crystal; symmetry; theory; theoretical bandgap energy [eV]; measured
CsCu2F7; C2/c; r2SCAN; 1.2; -
Ti2NiIr2AgAl2; P-4m2; r2SCAN; 0.0; -
Zr5Co2In4; Pbam; r2SCAN; 0.0; -
ScAlSe3; Ama2; HSE06; 2.4; -
TlOsBr6; C2/c; r2SCAN+rVV10; 0.6; -
brüggenite (Ca(IO3)2·H2O); -; HSE06; 5.1; -
La2Pd4Zn3Sn; P-4m2; r2SCAN; 0.0; -
CuIn5Se8; C2; HSE06; 1.0; CuIn5Se8 (phase not stated): band gap 1.15 eV